Task: estimate the rigid-ion Morse (force field) result for strontium orthogermanate (Sr2GeO4) (I4/mmm) (+1.5% (001) biaxial strain, out-of-plane dimension fixed).
Answer: strain energy Es 4.972 meV atom⁻¹ and average in-plane stress (σxx + σyy)/2 (tensile > 0) 3.847 GPa

Q: What does PET-OMat-S (machine-learned potential) give for AuCu3Zn4 (P4/mmm) ([100]–[001] shear strain: +1.5%)?
A: The strain energy Es is 0.603 meV atom⁻¹ and the tangential stress is 0.939 GPa.

Q: What does optB86b-vdW give for VMnAl2 (F-43m) (-3% [110] uniaxial strain)?
A: The strain energy Es is 5.799 meV atom⁻¹ and the axial stress under uniaxial loading (tensile positive) is -4.692 GPa.

Task: estimate the DFT-r2SCAN result for InGaAl4N3P3 (Cm) (-1.5% [100] uniaxial strain).
Answer: strain energy Es 1.913 meV atom⁻¹ and axial stress under uniaxial loading (tensile positive) -2.576 GPa

Task: estimate the DFT-r2SCAN result for L12 Pt3Ni ([110]–[001] shear strain: +6.75%) (remark: doubtful: the cells may be in different spin or electronic states, so their differences needn't come from the stated change).
Answer: strain energy Es 12.11 meV atom⁻¹

Task: estimate the PBEsol+D3(BJ) result for ZnAsS3 (C2/m) (+1% biaxial strain in the (001) plane).
Answer: strain energy Es 1.617 meV atom⁻¹ and average in-plane stress (σxx + σyy)/2 (tensile > 0) 1.462 GPa

Task: estimate the PET-OMat-S (machine-learned potential) result for anhydrous magnesium sulfate (MgSO4) (I-4) (uniaxial strain ∥ [001]: +1%, transverse dimensions constant).
Answer: strain energy Es 0.151 meV atom⁻¹ and axial stress under uniaxial loading (tensile positive) 0.276 GPa

Q: What does PET-OMat-S (machine-learned potential) give for RuCo2NiSi8 (P4/mmm) (+3% (001) biaxial strain, out-of-plane dimension fixed)?
A: The strain energy Es is 25.41 meV atom⁻¹ and the average in-plane stress (σxx + σyy)/2 (tensile > 0) is 8.902 GPa.

Task: estimate the PET-OMAD-S (machine-learned potential) result for MgHfN2 (R-3m) (-1.5% [0001] uniaxial strain).
Answer: strain energy Es 2.741 meV atom⁻¹ and axial stress under uniaxial loading (tensile positive) -5.260 GPa

Q: What does SevenNet-l3i5 (machine-learned potential) give for ordered Ga0.5Al0.5N (Cm) (+2.25% [100] uniaxial strain)?
A: The strain energy Es is 4.545 meV atom⁻¹ and the axial stress under uniaxial loading (tensile positive) is 5.800 GPa.

Q: What does DFT-PBEsol give for MgZn4Se3Te2 (R3m) (+2% biaxial strain in the (0001) plane, other dimensions held)?
A: The strain energy Es is 7.445 meV atom⁻¹ and the average in-plane stress (σxx + σyy)/2 (tensile > 0) is 2.245 GPa.

Task: estimate the DFT-r2SCAN result for Re4S4Te3Se (R3m) (+1% isotropic strain within the (0001) plane).
Answer: strain energy Es 2.308 meV atom⁻¹ and average in-plane stress (σxx + σyy)/2 (tensile > 0) 1.723 GPa

Q: What does DFT-PBEsol give for silicon(IV) oxide (SiO2) (C2) (-2.4% isotropic strain within the (010) plane)?
A: The strain energy Es is 4.307 meV atom⁻¹ and the average in-plane stress (σxx + σyy)/2 (tensile > 0) is -1.771 GPa.

Q: What does EAM (force field) give for L12 TaCo3 (+1.5% (001) biaxial strain, out-of-plane dimension fixed)?
A: The strain energy Es is 8.118 meV atom⁻¹ and the average in-plane stress (σxx + σyy)/2 (tensile > 0) is 6.803 GPa.

Task: estimate the GFN1-xTB (tight binding) result for ordered In0.2Al0.8P (Imm2) ([100]–[001] shear strain: +2.25%).
Answer: strain energy Es 1.575 meV atom⁻¹ and tangential stress 1.001 GPa

Task: estimate the LAK result for alpha-PbO2-type GeO2 (Pbcn) (+1.5% biaxial strain in the (001) plane).
Answer: strain energy Es 5.196 meV atom⁻¹ and average in-plane stress (σxx + σyy)/2 (tensile > 0) 7.038 GPa

Task: estimate the DFT-r2SCAN result for Ag2HgSnS2Se2 (Fmm2) (+2.4% biaxial strain in the (001) plane, other dimensions held).
Answer: strain energy Es 9.892 meV atom⁻¹ and average in-plane stress (σxx + σyy)/2 (tensile > 0) 2.364 GPa

Q: What does DFT-r2SCAN give for NbRhGe (F-43m) (+1% uniaxial strain along [110])?
A: The strain energy Es is 1.111 meV atom⁻¹ and the axial stress under uniaxial loading (tensile positive) is 2.148 GPa.

Task: estimate the PET-OMAD-S (machine-learned potential) result for Ga2AlN3 (I-4m2) (+0.8% [110] uniaxial strain).
Answer: strain energy Es 0.401 meV atom⁻¹ and axial stress under uniaxial loading (tensile positive) 1.421 GPa

Q: What does rigid-ion Morse (force field) give for Mg2ZnO3 (P-6m2) (+2% isotropic strain within the (0001) plane)?
A: The strain energy Es is 6.867 meV atom⁻¹ and the average in-plane stress (σxx + σyy)/2 (tensile > 0) is 4.686 GPa.

Q: What does DFT-r2SCAN give for zinc-blende aluminum monophosphide (F-43m) (+2% [110] uniaxial strain)?
A: The strain energy Es is 3.399 meV atom⁻¹ and the axial stress under uniaxial loading (tensile positive) is 2.646 GPa.

Q: What does DFT-PBEsol give for zinc-blende gallium mononitride (F-43m) (uniaxial strain ∥ [111]: +3%, transverse dimensions constant)?
A: The strain energy Es is 11.21 meV atom⁻¹ and the axial stress under uniaxial loading (tensile positive) is 11.10 GPa.

Task: estimate the PBEsol+U result for HT-lithium cobalt dioxide (+1.2% [1-100] uniaxial strain).
Answer: strain energy Es 1.078 meV atom⁻¹ and axial stress under uniaxial loading (tensile positive) 4.045 GPa

Task: estimate the r²SCAN+D3(BJ) result for γ-gallium monoselenide (-0.8% [11-20] uniaxial strain).
Answer: strain energy Es 0.472 meV atom⁻¹ and axial stress under uniaxial loading (tensile positive) -0.779 GPa